Computed values

Formula  Case  Functional  Remark  Result
amorphous In-Ga-Zn oxide (In:Ga:Zn = 2:1:2)  O atom (of a hydroxyl; neighbours Zn at 1.99 Å (which has 4 O), Ga at 2.05 Å (6 O), Zn at 2.08 Å (5 O); H at 0.969 Å; 0.97 Å from the defect) at interstitial H (charge +1; as a hydroxyl; nearest metals Zn at 2.3 Å, Ga at 2.5 Å, Zn at 2.5 Å, In at 2.7 Å and Ga at 2.9 Å), 1 eV broadening, energy scale calibrated to ZnO's measured peak  r2SCAN with half a core hole  such values missed their lab check; a learned potential made the glass  onset of the O K-edge absorption (where the cross-section reaches 0.25 Mb) 534.31 eV; centroid of the O K-edge absorption (over 528 to 548 eV) 540.42 eV; peak energy of the O K-edge absorption (1st of 2 peaks) 537.5 eV; peak energy of the O K-edge absorption (2nd of 2 peaks) 540.4 eV
In-Ga-Zn oxide (amorphous, 1:4:1 metal atomic ratio)  mean spectrum of 8 random O atoms, quenched sample no. 8, free of defects, convolved with a 1 eV broadening function, energies calibrated on the observed peak of ZnO  r2SCAN with half a core hole  such values missed their lab check; a learned potential made the glass  onset of the O K-edge absorption (where the cross-section reaches 0.25 Mb) 532.65 eV; centroid of the O K-edge absorption (over 528 to 548 eV) 539.17 eV; peak energy of the O K-edge absorption (1st of 2 peaks) 535.1 eV; peak energy of the O K-edge absorption (2nd of 2 peaks) 538.6 eV
In-Ga-Zn oxide (amorphous, 2:1:3 metal atomic ratio)  random O atom, defects: none  LAK with a full core hole on r2SCAN geometries  such values missed their lab check; a learned potential made the glass  onset of the O K-edge absorption (where the cross-section reaches 0.25 Mb, with 1 eV broadening, calibrated to ZnO's measured peak, mean over 56 sites) 531.97 eV; onset of the O K-edge absorption (where the cross-section reaches 0.25 Mb, with 1 eV broadening, calibrated to ZnO's measured peak, lowest of 56 sites) 531.04 eV; onset of the O K-edge absorption (where the cross-section reaches 0.25 Mb, with 1 eV broadening, calibrated to ZnO's measured peak, highest of 56 sites) 532.74 eV; scatter (1σ) of the onset of the O K-edge absorption (over 56 sites) 0.44 eV; onset of the O K-edge absorption (where the cross-section reaches 0.25 Mb, with 1 eV broadening, calibrated to ZnO's measured peak, mean over the 3 sites where it's bonded to 1 Ga and 2 Zn) 532.06 eV; onset of the O K-edge absorption (where the cross-section reaches 0.25 Mb, with 1 eV broadening, calibrated to ZnO's measured peak, mean over the 3 sites where it's bonded to 1 Ga and 3 Zn) 532.40 eV
In-Ga-Zn oxide (amorphous, 2:3:1 metal atomic ratio)  O atom (neighbours Ga at 1.84 Å (which has 4 O), In at 2.20 Å (6 O), In at 2.21 Å (5 O)), quenched sample no. 6, free of defects, convolved with a 1 eV broadening function, energies calibrated on the observed peak of ZnO  r2SCAN with half a core hole  such values missed their lab check; a learned potential made the glass  onset of the O K-edge absorption (where the cross-section reaches 0.25 Mb) 531.75 eV; centroid of the O K-edge absorption (over 528 to 548 eV) 538.37 eV; peak energy of the O K-edge absorption (1st of 5 peaks) 533.6 eV; peak energy of the O K-edge absorption (2nd of 5 peaks) 536.8 eV; peak energy of the O K-edge absorption (3rd of 5 peaks) 539.5 eV; peak energy of the O K-edge absorption (4th of 5 peaks) 542.5 eV
amorphous Ga-Zn oxide (Ga:Zn = 1:2)  O atom (neighbours Ga at 1.83 Å (which has 4 O), Ga at 1.83 Å (4 O), Zn at 2.00 Å (5 O)), defect-free, quenched sample 4, 1 eV broadening, energy scale calibrated to ZnO's measured peak  r2SCAN with half a core hole  such values missed their lab check; a learned potential made the glass  onset of the O K-edge absorption (where the cross-section reaches 0.25 Mb) 532.87 eV; centroid of the O K-edge absorption (over 528 to 548 eV) 539.23 eV; peak energy of the O K-edge absorption (1st of 3 peaks) 536.1 eV; peak energy of the O K-edge absorption (2nd of 3 peaks) 539.6 eV; peak energy of the O K-edge absorption (3rd of 3 peaks) 542.4 eV
In-Ga-Zn oxide (amorphous, 1:1:2 metal atomic ratio)  O atom (neighbours Ga at 1.85 Å (which has 4 O), Zn at 1.90 Å (4 O), Ga at 1.93 Å (3 O); 3.07 Å from the defect) at an O vacancy (charge 0; the missing O was bonded to 1 Ga and 2 Zn; nearest metals Zn at 1.6 Å, Ga at 1.6 Å, Zn at 2.1 Å, Zn at 3.3 Å and Ga at 3.3 Å), broadened by 1 eV, energy scale aligned to the experimental peak of ZnO  r2SCAN with a full core hole  such values missed their lab check; a learned potential made the glass; includes a lasting rearrangement of the glass  onset of the O K-edge absorption (where the cross-section reaches 0.25 Mb) 532.08 eV; centroid of the O K-edge absorption (over 528 to 548 eV) 538.63 eV; peak energy of the O K-edge absorption (1st of 2 peaks) 536.1 eV; peak energy of the O K-edge absorption (2nd of 2 peaks) 539.3 eV
In-Ga-Zn oxide (amorphous, 3:2:1 metal atomic ratio)  O atom (neighbours Ga at 1.86 Å (which has 4 O), Ga at 2.02 Å (5 O), In at 2.12 Å (6 O), In at 2.18 Å (6 O)), quenched sample no. 5, free of defects, convolved with a 1 eV broadening function, energies calibrated on the observed peak of ZnO  r2SCAN with a full core hole  such values missed their lab check; a learned potential made the glass  onset of the O K-edge absorption (where the cross-section reaches 0.25 Mb) 532.92 eV; centroid of the O K-edge absorption (over 528 to 548 eV) 538.86 eV; peak energy of the O K-edge absorption (1st of 2 peaks) 534.9 eV; peak energy of the O K-edge absorption (2nd of 2 peaks) 539.6 eV
InGaZnO₄ (amorphous, low density, 4.75 g/cm³)  O atom (neighbours In at 2.08 Å (which has 5 O), In at 2.16 Å (6 O), In at 2.17 Å (5 O)), quenched sample no. 5, free of defects, convolved with a 1 eV broadening function, energies calibrated on the observed peak of ZnO  LAK with a full core hole on r2SCAN geometries  such values missed their lab check; a learned potential made the glass  onset of the O K-edge absorption (where the cross-section reaches 0.25 Mb) 530.44 eV; centroid of the O K-edge absorption (over 528 to 548 eV) 538.18 eV; peak energy of the O K-edge absorption (1st of 3 peaks) 531.8 eV; peak energy of the O K-edge absorption (2nd of 3 peaks) 539.0 eV; peak energy of the O K-edge absorption (3rd of 3 peaks) 547.1 eV